Calculated properties

We ran detailed balance with unit sticking on optB88-vdW//rev-vdW-DF2 on Cu(P(CH3)3)Cp adsorbed on Al/Cu-terminated θ-CuAl2(101) (remark: the same calculation in rev-vdW-DF2 missed its lab check on binding energies; a bond is so stretched that an adsorbate may be little more than its pieces; some starts fell apart, so it may be short-lived) and found that its desorption rate constant at 200 °C, log10(k/s⁻¹) is -1.5, its desorption rate constant at 300 °C, log10(k/s⁻¹) is 1.8 and its desorption rate constant at 400 °C, log10(k/s⁻¹) is 4.1.

We ran DD-r2SCAN on a W–H defect pair (W_Hf–H_i) in baddeleyite-type HfO2 (total magnetic moment 2 μB for q = +1 and 1 μB for q = 0, metastable configuration at q = +1) and found that its generalized coordinate change ΔQ, charge states +1/0 is 4.53 amu^½ Å and its maximum atomic displacement between charge states +1 and 0 is 1.18 Å.

We ran rev-vdW-DF2 on adsorbed CH2CCHCCH on Sc–Si-terminated ScSi(010) (lattice constants ordered c < a < b) (remark: this method missed its lab check on binding energies) and found that its free energy of adsorption with harmonic vibrational contributions at 200 °C and 10 Pa is -2.15 eV, its free energy of adsorption with harmonic vibrational contributions at 300 °C and 10 Pa is -1.84 eV and its free energy of adsorption with harmonic vibrational contributions at 400 °C and 10 Pa is -1.53 eV.

We ran transition-state theory on rev-vdW-DF2//r2SCAN+rVV10 on the reaction O-TaCl4* + H2O → O-TaCl3(OH)* + HCl (co-reactant's ligand exchange; following O-H* + TaCl5 → O-TaCl4* + HCl; the grafted Ta is bonded to one O and two OH of the surface) on hydroxylated α-Al2O3(0001) (15.3 bridging OH nm⁻²) (calculated in a cell of 1.37 square nanometers) (remark: r2SCAN+rVV10 missed its lab check on barriers; a higher saddle may lie on the way; a lower path may exist) and found that its base-10 log of the elementary-step rate constant, in s⁻¹, from the adsorbed initial state at 300 °C is 4.0 and its base-10 log of the elementary-step rate constant, in s⁻¹, from the adsorbed initial state at 400 °C is 5.1.

When the reaction Co(iPr-dad)2(g) + Si2H6(g) → CoSi2(s) + 4 CH3CCH(g) + 4 HCN(g) + 9 H2(g) (iPr-dad: 1,4-diisopropyl-1,4-diazabutadiene) is calculated with ωB97M-V with measured sublimation enthalpies and rev-vdW-DF2's formation energy of the solid (remark: this method missed its lab check), the ΔH_r at 298 K is 11.84 eV.

When the etch step (*Si)(*SiH)2SiI + I2(g) → (*Si)(*SiH)SiI2 + *SiHI (I2 breaking the Si-Si chain bond) on Si(110) surface with each topmost Si atom bonded to one H atom (computational cell spanning 1.25 nm² in the surface plane) is calculated with r2SCAN+rVV10 (remark: its k-points omit Γ, so the gap may be too wide), the highest occupied orbital energy of the initial slab on the absolute vacuum scale is -5.46 eV and the E_LUMO (slab, before reaction, vs. vacuum) is -3.39 eV.

We ran DFT (r2SCAN) on an O atom (bonded to 4 Zn; 2.77 Å from the defect) at interstitial H (charge -1; as H on metal; nearest metals Zn at 1.6 Å, Zn at 1.7 Å, Zn at 2.8 Å, Zn at 3.1 Å and Zn at 3.2 Å) in amorphous In-Zn oxide (In:Zn = 1:3) (remark: not checked against measurements; a learned potential made the glass; usually not the lowest form at this charge; includes a lasting rearrangement of the glass; without the cell's charged background, about 0.2 eV higher per unit of positive charge; with the core hole its sign may differ) and found that its ΔE_B(O 1s, initial state) with respect to the pristine-film O average is 0.63 eV and its O 1s BE shift (initial state only, same atom, defective minus pristine) is 0.43 eV.

When Ir incorporated on the N sublattice in cubic HfN in Fm-3m, no. 225 (rich limits from the elemental reference phases or the onset of spontaneous vacancy formation, neglecting secondary compound phases) is calculated with DFT (r2SCAN) (remark: not checked against measurements), the dissolution energy of Ir from bulk Ir (Hf-rich) is 3.26 eV and the dissolution energy of Ir from bulk Ir (N-rich) is 4.14 eV.

When SiMe3Cl adsorbed on fluorinated monoclinic ZrO2(001), with 7.5 bridging F per nm² (coverage 0.93 per nm², reacted: split into SiC3H9 (on O) and Cl (on Zr), 1 Si-Cl bond opened) is calculated with rev-vdW-DF2//r2SCAN+rVV10 (remark: not checked against measurements; other products may be lower), the adsorption energy with surface reaction, referenced to the gas-phase molecule (exothermic negative) is -1.03 eV.

When a Ga–W defect pair (Ga_Hf–W_Hf) in HfZrO4 in Pc, no. 7 (ordered alloy, lowest-energy configuration for each charge state) is calculated with DFT (r2SCAN) (remark: the supercell may bias an open shell's anisotropy; not checked against measurements), the slope of the defect formation energy versus biaxial strain in the (001) plane (tensile positive) for charge state 0 is 64 meV/% and the strain derivative of the defect formation energy under uniaxial tension along [100], charge state 0 is -7 meV/%.

When a 2-atom rhenium cluster supported on monolayer PtSe2 in the 1T phase (lowest total energy among the structures sampled, no cluster-surface reaction) is calculated with rev-vdW-DF2 (remark: the same calculation in r2SCAN+rVV10 missed its lab check; rests on an intact structure that is metastable against reacting with the surface), the cluster binding energy per atom vs. separated adatoms on the surface (positive = bound) is 1.05 eV, the energy cost of splitting off one atom as an isolated adatom is 2.11 eV, the E_form per atom (vs. bulk metal) is 4.53 eV and the mean adsorption energy per atom relative to free atoms (positive = exothermic) is 3.56 eV.

We ran ωB97M-V/SMD//B3LYP-D4 on the aqueous cleavage of the Si-Si bond of SiH3-SiH3 (a cluster model of silicon) by NH3 (3 further explicit waters, etchant at 1 mol/L, direct path with no adduct) (remark: this method missed its lab check) and found that its ΔG_rel of the first intermediate vs. separated reactants, bond broken and new group bonded to the center, 25 °C is 128.9 kJ mol⁻¹, its relative free energy of the bond-cleaved second intermediate bearing a new group on its center (25 °C, sum of isolated reactants set to zero) is 108.9 kJ mol⁻¹ and its TS3 Gibbs energy vs. free reactants (2 H transfers, 25 °C) is 111.5 kJ mol⁻¹.

We ran LAK on r2SCAN geometries on a Zn atom (bonded to 4 O; 3.14 Å from the defect) at interstitial H (charge -1; as a hydroxyl; nearest metals Zn at 2.4 Å, Zn at 2.6 Å, Zn at 2.6 Å, Zn at 2.6 Å and Zn at 2.7 Å) in amorphous Ga-Zn-O with Ga:Zn = 1:2 (remark: such values missed their lab check; a learned potential made the glass; metals trap two of the electrons, and in HSE06 such forms are almost never as stable as charge +1; includes a lasting rearrangement of the glass) and found that its ⁶⁷Zn quadrupole coupling C_Q (eQV_zz/h) is 18.9 MHz.

When interstitially incorporated Ni in H-containing amorphous SiBCN (8% H) (charge q = +2, E_F − E_VBM = E_g/2, mean of the per-cell minimum-energy sites) is calculated with DD-PBE0 on r2SCAN geometries (remark: not checked against measurements; the glass is a bond-switching model; the guest binds to a flaw of the glass in some cells; an electronic state is unsure; the glass settled further in some cells; this method may prefer other sites), the E_sol (ref. free Ni atom) is -2.97 eV.

When Ni on Si's site in zinc-blende SiGe in F-43m (an ordered alloy, charge +1, spin 1/2, about C3v symmetry, nucleus: Ni with 4 Ge at 2.31 to 2.35 Å, part of the defect and with the most spin) is calculated with DD-PBE0 on HSE06 geometries (remark: transition-metal guests' couplings missed their lab check; sensitive to the k-mesh; rough, as it's sensitive to the k-mesh; the orbital term is left out, and may be large), the ⁶¹Ni anisotropic hyperfine coupling (A_∥ − A_iso)/2 is -26.9 MHz.

We ran transition-state theory with Eckart tunneling on r2SCAN-D4//ωB97X-D3(BJ) on SiH(CH3)3 + SiF2 → CH3Si(CH3)2SiHF2 (insertion, gas phase) (remark: the same calculation in ωB97M-V missed its lab check on rates; may be far slower at low pressure) and found that its log10(k_∞/cm³ molecule⁻¹ s⁻¹) at 100 °C is -23.6, its log10(k_∞/cm³ molecule⁻¹ s⁻¹) at 200 °C is -21.6, its log10(k_∞/cm³ molecule⁻¹ s⁻¹) at 300 °C is -20.3 and its log10(k_∞/cm³ molecule⁻¹ s⁻¹) at 400 °C is -19.3.

When an In atom (bonded to 6 O; to 5 O without the defect; 3.97 Å from the defect) at an O vacancy (charge +2; the missing O was bonded to 2 In and 1 Ga; nearest metals Ga at 2.1 Å, In at 2.3 Å, In at 3.2 Å, In at 3.2 Å and Zn at 4.0 Å) in reduced-density amorphous InGaZnO4 (ρ = 4.75 g cm⁻³) is calculated with DFT (r2SCAN) (remark: not checked against measurements; a learned potential made the glass; includes a lasting rearrangement of the glass; without the cell's charged background, about 0.2 eV higher per unit of positive charge; with the core hole its sign may differ), the ΔE_B(In 1s, initial state) with respect to the pristine-film In average is 0.49 eV and the In 1s BE shift (initial state only, same atom, defective minus pristine) is 0.33 eV.

We ran hybrid DFT (HSE06) on a Mg–Y defect pair (Mg_Al–Y_Al) in AlN (charge 0, spin 1/2, about Cs symmetry, nucleus: N with 4 Al at 1.85 to 1.91 Å, 2.8 Å from the atom with the most spin, mean of 2 alike) and found that its site-projected net spin of p character (PAW sphere) is 0.034 electrons.

When atomic I adsorbed on Si-terminated C54-TiSi2(111) precovered with 3.7 N(CH3)2 per nm² (1.36 nm² of surface per periodic cell) is calculated with rev-vdW-DF2, the shortest I–Si bond length between adsorbate and surface is 2.91 Å and the shortest I–Ti bond length between adsorbate and surface is 3.01 Å.

We ran transition-state theory on RPBE with r2SCAN+rVV10's prefactor on Al/Ag(100), single adatom at a close-packed step (remark: the same calculation in r2SCAN+rVV10 missed its lab check on barriers; the prefactor is assumed, and may be tenfold off; only a scale, as the barrier is under 3 kT) and found that its k_ex,down per path (T = 400 °C) is 5.6e+11 s⁻¹.

We ran r2SCAN-D4/SMD//B3LYP-D4 on water-induced In–As bond scission in aqueous In(OH)2(H2O)-AsH2 (a molecular model of InAs) (+3 explicit H2O, pure H2O, hydrolysis) (remark: this method missed its lab check; the metal has fewer neighbors than in many solids, so may react far more easily than its film; the metal may hold too few waters; ωB97M-V's barriers on metals are below measured ones) and found that its log₁₀(k_TST/s⁻¹) per bond (pure H₂O, 25 °C) is -3.5.

We ran HSE06 on r2SCAN geometries on the S knock-on in MoS2 (2H phase, one run with a 15.7 eV PKA bonded to 3 Mo atoms, 150-atom cell at 0 K, r2SCAN+rVV10 lattice constants, PKA launched ~3° off [10-10] and 65° from the vector to a bonded neighbour, aimed 1.4 Å wide of the Mo atom 3.7 Å in front) (remark: not checked against measurements) and found that its excess potential energy ΔE_pot over the pristine lattice at the trajectory's highest-energy snapshot is 14.30 eV.

When gaseous SrI (name: strontium monoiodide) is calculated with binary-encounter-Bethe (BEB) theory on Hartree-Fock orbitals with an ωB97M-V threshold (remark: this method missed its lab check), the maximum of the total ionization cross section σ_ion(E) for electron collisions is 12.0 Å².

When Fe incorporated on the Ta sublattice in ferroelectric LiTaO3 is calculated with r2SCAN with HSE06 band edges (remark: less sure for a partly filled d or f shell; a charge may not be stable; the host's gap is unsure; this method missed its lab check), the double donor level (+2/+1) above E_v is 1.00 eV, the double donor level (+2/+1) below E_c is 4.44 eV, the donor level (+1/0) above E_v is 1.03 eV and the donor level (+1/0) below E_c is 4.41 eV.

When gaseous Ir(allyl) (name: (allyl)iridium) is calculated with binary-encounter-Bethe (BEB) theory on G0W0 levels//ωB97X-D3(BJ) (remark: not checked against measurements), the total ionisation cross section σ_ion for 50 eV electrons is 17.9 Å², the total ionisation cross section σ_ion for 70 eV electrons is 18.2 Å², the total ionisation cross section σ_ion for 100 eV electrons is 17.3 Å², the total ionisation cross section σ_ion for 200 eV electrons is 13.4 Å², the total ionisation cross section σ_ion for 500 eV electrons is 7.78 Å² and the total ionisation cross section σ_ion for 1000 eV electrons is 4.69 Å².

When Hf on Mo's site near the interface of amorphous HfO2 on monolayer MoS2 (3.0 Å into the monolayer MoS2 from interface 2, at a site bonded to 6 S) is calculated with HSE06+D3(BJ) (remark: one site in one model; a broken-symmetry spin state), the vertical 0→-1 CTL above the VBM of 1L MoS2 is 0.85 eV, the Franck-Condon relaxation energy in charge state -1 after the vertical transition from 0 is 0.18 eV, the vertical -1→0 CTL above the VBM of 1L MoS2 is 0.52 eV, the Franck-Condon relaxation energy in charge state 0 after the vertical transition from -1 is 0.15 eV and the offset ΔQ of the potential energy minima in the configuration coordinate diagram, 0/-1 is 1.1 amu^½ Å.

When a pair of substitutional silicon (replacing molybdenum) and interstitial hydrogen atoms in cubic Mo in Im-3m, no. 229 (108-atom host supercell) is calculated with DFT (r2SCAN) (remark: not checked against measurements; only an order of magnitude, with no vibrational entropy), the log₁₀ K_pair at 100 °C (dilute-limit equilibrium ratio of pair concentration to the product of isolated-solute concentrations, all per host atom) is 1.6 and the log₁₀ K_pair at 400 °C (dilute-limit equilibrium ratio of pair concentration to the product of isolated-solute concentrations, all per host atom) is 1.4.

When the reactant complex of the gas-phase ligand exchange IrCl3 + AlH(CH3)2 → IrHCl2 + Al(CH3)2Cl (triplet) is calculated with ωB97M-V//ωB97X-D3(BJ) (remark: not checked against measurements; strong spin-orbit coupling is left out), the 298 K enthalpy referenced to the isolated reactants is -175.6 kJ mol⁻¹.

We ran detailed balance with unit sticking on optB88-vdW//rev-vdW-DF2 on N2 adsorbed on Al/Cu-terminated η2-CuAl(001) (axes b < c < a) (remark: the same calculation in rev-vdW-DF2 missed its lab check on binding energies) and found that its desorption rate constant at 200 °C, log10(k/s⁻¹) is 12.6, its desorption rate constant at 300 °C, log10(k/s⁻¹) is 12.9 and its desorption rate constant at 400 °C, log10(k/s⁻¹) is 13.1.

We ran hybrid DFT (HSE06) on F on Te's site in Bi3SbTe6 in R-3m (an ordered alloy, on the 3a site with 6 Bi neighbours at a mean 3.26 Å) (remark: spin-orbit coupling matters here, and is left out; a charge may not be stable; this method missed its lab check) and found that its transition level (+1/-1) above E_v is 0.62 eV and its transition level (+1/-1) below E_c is 0.10 eV.

When the removal of one surface atom as GeCl(g) on Ge(100)(2×1)-Cl, one Cl atop each dimer atom (simulation cell with a 1.28 nm² cross-section parallel to the surface) is calculated with HSE06//r2SCAN+rVV10 (remark: not checked against measurements; an upper bound), the E_removal (easiest site found, any ligands from the surface) is 4.51 eV.

When Al(CH3CH(CH2)CH3)F2 adsorbed on Al/Ru-terminated RuAl(110) is calculated with rev-vdW-DF2, the shortest Al–Ru bond length between adsorbate and surface is 2.50 Å, the shortest adsorbate-surface Al-Al bond length is 2.88 Å, the shortest C–Ru bond length between adsorbate and surface is 2.31 Å, the shortest H–Ru bond length between adsorbate and surface is 1.92 Å, the d(Al–C) in the adsorbate is 2.31 Å and the d(Al–H) in the adsorbate is 2.01 Å.